According to HSE06 hybrid DFT, SrAu2GeS2Se2 in P21212 (P21212 order with 46% unlike pairs) has a density ρ of 5.719 g/cm^3, a mean nearest-neighbor separation of 2.393 Å, a unit-cell parameter a of 6.425 Å, a unit cell dimension b of 7.545 Å and a cell parameter along the c axis of 9.299 Å.
According to r2SCAN meta-GGA, RuTi₄Al₅ in P4/mmm has a density ρ of 4.535 g/cm^3, a mean nearest-neighbor separation of 2.736 Å, a unit-cell parameter a of 2.896 Å, a cell parameter along the c axis of 18.66 Å and a ⟨d_NN⟩ (Ru site, 12-fold coordination) of 2.642 Å.
According to r2SCAN meta-GGA, AgCuBi in I4/mmm has a density ρ of 10.44 g/cm^3, a mean nearest-neighbor separation of 2.740 Å, a unit-cell parameter a of 4.320 Å, a cell parameter along the c axis of 12.97 Å and a ⟨d_NN⟩ (Bi site, 9-fold coordination) of 2.981 Å.
At the HSE06 hybrid DFT level, Rb₄AgH₅ in R3̄m shows a density ρ of 3.372 g/cm^3, a mean nearest-neighbor separation of 2.778 Å, a unit-cell parameter a of 3.947 Å, a cell parameter along the c axis of 49.80 Å and a ⟨d_NN⟩ (Ag site, 6-fold coordination) of 2.477 Å.
At the DFT (PBEsol) level, Lu₉ZnGa₂ in Cmmm shows a density ρ of 10.18 g/cm^3, a mean nearest-neighbor separation of 3.082 Å, a unit-cell parameter a of 4.777 Å, a unit cell dimension b of 14.33 Å, a cell parameter along the c axis of 8.479 Å and a mean first-shell distance ⟨R⟩ for the Lu site of 3.237 Å.
At the HSE06 hybrid DFT level, Mg₃HgS₄ in Pmm2 shows a density ρ of 3.564 g/cm^3, a mean nearest-neighbor separation of 2.460 Å, a unit-cell parameter a of 4.059 Å, a unit cell dimension b of 8.092 Å, a cell parameter along the c axis of 5.699 Å and a ⟨d_NN⟩ (Mg site, 4-fold coordination) of 2.451 Å.
At the r2SCAN meta-GGA level, BAl₃Sb₂As₂ in Cmm2 shows a density ρ of 4.310 g/cm^3, a mean nearest-neighbor separation of 2.345 Å, a unit-cell parameter a of 8.047 Å, a unit cell dimension b of 8.117 Å, a cell parameter along the c axis of 5.724 Å and a mean first-shell distance ⟨R⟩ for the Sb site of 2.337 Å.
At the r2SCAN meta-GGA level, Cd₃STe₂ in Imm2 shows a density ρ of 5.447 g/cm^3, a mean nearest-neighbor separation of 2.652 Å, a unit-cell parameter a of 4.484 Å, a unit cell dimension b of 13.47 Å, a cell parameter along the c axis of 6.303 Å and a ⟨d_NN⟩ (Cd site, 4-fold coordination) of 2.747 Å.
At the r2SCAN+rVV10 level, Ge₃Ga₂Te₆ in R3̄m shows a density ρ of 6.352 g/cm^3, a mean nearest-neighbor separation of 2.836 Å, a unit-cell parameter a of 4.085 Å, a cell parameter along the c axis of 60.93 Å and a ⟨d_NN⟩ (Ga site, 6-fold coordination) of 2.900 Å.
According to DFT (PBEsol), Sc₃Mn₂Ag in P4/mmm has a density ρ of 5.776 g/cm^3, a mean nearest-neighbor separation of 2.766 Å, a unit-cell parameter a of 3.136 Å, a cell parameter along the c axis of 10.31 Å and a mean first-shell distance ⟨R⟩ for the Sc site of 2.844 Å.
According to DFT (PBEsol), CdTiN₂ in I4̄2d has a density ρ of 5.720 g/cm^3, a mean nearest-neighbor separation of 2.001 Å, a unit-cell parameter a of 4.877 Å, a cell parameter along the c axis of 9.191 Å and a ⟨d_NN⟩ (Cd site, 4-fold coordination) of 2.252 Å.
At the DFT (PBEsol) level, CoPdCu in Imm2 shows a density ρ of 10.34 g/cm^3, a mean nearest-neighbor separation of 2.551 Å, a unit-cell parameter a of 2.631 Å, a unit cell dimension b of 3.595 Å, a cell parameter along the c axis of 7.777 Å and a ⟨d_NN⟩ (Cu site, 12-fold coordination) of 2.588 Å.
At the r2SCAN meta-GGA level, ReB₃ in R3̄m shows a density ρ of 9.973 g/cm^3, a mean nearest-neighbor separation of 1.834 Å, a unit-cell parameter a of 5.176 Å, a cell parameter along the c axis of 9.414 Å and a ⟨d_NN⟩ (Re site, 12-fold coordination) of 2.332 Å.
At the DFT (PBEsol) level, RuNi5Si6 in Pmm2 shows a density ρ of 6.713 g/cm^3, a mean nearest-neighbor separation of 2.327 Å, a unit-cell parameter a of 2.957 Å, a unit cell dimension b of 3.294 Å, a cell parameter along the c axis of 14.30 Å and a ⟨d_NN⟩ (Ru site, 6-fold coordination) of 2.427 Å.
At the r2SCAN meta-GGA level, Rh₅Cu₂ in Immm shows a density ρ of 11.54 g/cm^3, a mean nearest-neighbor separation of 2.628 Å, a unit-cell parameter a of 2.685 Å, a unit cell dimension b of 3.725 Å, a cell parameter along the c axis of 18.47 Å and a ⟨d_NN⟩ (Rh site, 12-fold coordination) of 2.653 Å.
At the r2SCAN meta-GGA level, Si₂Ge₃C in Cm shows a density ρ of 4.542 g/cm^3, a mean nearest-neighbor separation of 2.103 Å, a unit-cell parameter a of 12.19 Å, a unit cell dimension b of 3.629 Å, a cell parameter along the c axis of 5.214 Å and a conventional unit cell angle β of 115.0 deg.
At the DFT (PBEsol) level, CdHg₃STe₃ in Pmm2 shows a density ρ of 7.338 g/cm^3, a mean nearest-neighbor separation of 2.689 Å, a unit-cell parameter a of 4.489 Å, a unit cell dimension b of 8.986 Å, a cell parameter along the c axis of 6.333 Å and a ⟨d_NN⟩ (Cd site, 4-fold coordination) of 2.703 Å.
According to r2SCAN meta-GGA, Cd₃MnS₃Se in P4/mmm (remark: not the ground state) has a density ρ of 5.747 g/cm^3, a mean nearest-neighbor separation of 2.731 Å, a unit-cell parameter a of 5.478 Å, a cell parameter along the c axis of 5.463 Å and a ⟨d_NN⟩ (Mn site, 6-fold coordination) of 2.736 Å.
According to r2SCAN+D3(BJ), C₄Br₆ in C2/m has a density ρ of 2.798 g/cm^3, a mean nearest-neighbor separation of 1.702 Å, a unit-cell parameter a of 9.213 Å, a unit cell dimension b of 12.13 Å, a cell parameter along the c axis of 5.998 Å and a conventional unit cell angle β of 111.0 deg.
According to r2SCAN meta-GGA, Al₂Ga₂STe₅ in Cm has a density ρ of 4.687 g/cm^3, a mean nearest-neighbor separation of 2.515 Å, a unit-cell parameter a of 13.78 Å, a unit cell dimension b of 4.085 Å, a cell parameter along the c axis of 11.95 Å and a conventional unit cell angle β of 114.6 deg.
According to DFT (PBEsol), Na₃Cu₃Sb₂Se₂S₆ in P1 has a density ρ of 3.764 g/cm^3, a mean nearest-neighbor separation of 2.383 Å, a unit-cell parameter a of 6.539 Å, a unit cell dimension b of 6.665 Å, a cell parameter along the c axis of 8.648 Å and a ⟨d_NN⟩ (Sb site, 4-fold coordination) of 2.437 Å.
According to DFT (PBEsol), DyNb₂Al₄ in I4/mmm has a density ρ of 5.965 g/cm^3, a mean nearest-neighbor separation of 2.721 Å, a unit-cell parameter a of 6.873 Å, a cell parameter along the c axis of 5.378 Å and a ⟨d_NN⟩ (Dy site, 20-fold coordination) of 3.385 Å.
At the r2SCAN meta-GGA level, Au₃Mg in I4/mmm shows a density ρ of 14.77 g/cm^3, a mean nearest-neighbor separation of 2.896 Å, a unit-cell parameter a of 4.096 Å, a cell parameter along the c axis of 8.249 Å and a ⟨d_NN⟩ (Mg site, 12-fold coordination) of 2.903 Å.
At the r2SCAN meta-GGA level, δ-TiH₂ (uniaxial [110] strain of +2%) shows a density ρ of 3.883 g/cm^3, a mean nearest-neighbor separation of 1.906 Å, a smallest first-neighbour distance of titanium of 1.906 Å, a longest Ti–X distance (X = first-shell neighbor) of 1.911 Å and an average Poisson strain of -1.147 %. Experimentally, unstrained TiH2 (fcc, Fm-3m) has a density of 3.75 g/cm³.